First-principles data

Ce₂Pt₂In (space group P4/mbm)
functional: DFT-r2SCAN
calculated electronic band gap: 0.0 eV

Au₂Sn₃ (space group P6₃/mmc), (0001) facet, 19.7 Å film
functional: rev-vdW-DF2
calculated electronic band gap: 0.0 eV

Ti₃Ru (space group Immm), (010) facet, 6.7 Å film
functional: HSEsol
calculated electronic band gap: 0.0 eV

β-LiSn, (001) facet, 17.1 Å film
functional: DFT-HSE06
calculated electronic band gap: 0.0 eV
measured: bulk LiSn (P2/m): band gap = 0 eV (metallic, no gap)